Computed values

According to scalar-relativistic r2SCAN, a single gas-phase pair of neutral Kr and Xe atoms (lowest state found, repulsive part of V(R), classical collision of moving Kr with stationary Xe, lab-frame projectile energy) (remark: this method missed its lab check on noble gases' repulsion below 80 eV) has a nuclear stopping cross section (at 164 eV) of 471 eV Å², a nuclear stopping cross section (at 491 eV) of 825 eV Å², a nuclear stopping cross section (at 1638 eV) of 1450 eV Å² and a nuclear stopping cross section (at 4915 eV) of 2270 eV Å².
At the DFT (PBEsol) level, the W interstitial (W_i) in monoclinic HZO (No. 7) (atomically ordered alloy, minimum-energy site along the migration pathway) (remark: a rival form or path lies close; not checked against measurements) shows a lowest principal value of the elastic dipole (positive if it expands the crystal) (charge +2, Fermi level at the valence band top) of 14.2 eV, a middle principal value of the elastic dipole (positive if it expands the crystal) (charge +2, Fermi level at the valence band top) of 23.1 eV and a highest principal value of the elastic dipole (positive if it expands the crystal) (charge +2, Fermi level at the valence band top) of 27.6 eV.